Calculated properties

formula  system  functional  remark  result
thermal ALD of Ti5Si3 on Si/Ti-terminated Ti5Si3(0001) from Ti(CH3)2Cp2, then SiH4, then H2  doses: 10 Pa for 2 s then 100 Pa for 10 s then 100 Pa for 10 s, with 5 s purges  a mean-field microkinetic model on optB88-vdW//rev-vdW-DF2 (worse than guessing on published processes)  this model missed its lab check; the model has no sink for the precursor's carbon, so any that stays limits growth; saturation is unsure, as dense layers rebuild the surface; no growth of Ti5Si3; that may be false, as this functional puts deposition too far uphill; not yet steady  net Si growth per cycle (200 °C) 0.083 atoms/nm²; net Ti growth per cycle (200 °C) 0.00 atoms/nm²
thermal ALD of TiSi2 on Si-terminated C49-TiSi2(021) (axes a < c < b) from Ti(CH3CH(CH3)O)4, then SiHCl3, then H2  doses: 10 Pa for 2 s then 100 Pa for 10 s then 100 Pa for 10 s, with 5 s purges  a mean-field microkinetic model on rev-vdW-DF2 (worse than guessing on published processes)  this model missed its lab check; growth from the precursor alone may be false; the model has no sink for the precursor's carbon, so any that stays limits growth; some by-products' volatility is assumed; etching, with solid SiC favoured; that may be false, as this functional puts deposition too far uphill; the precursor alone deposits more if its residues can form a compound; etching may be this functional's error  net Si growth per cycle (400 °C) -0.93 atoms/nm²; net Ti growth per cycle (400 °C) -0.47 atoms/nm²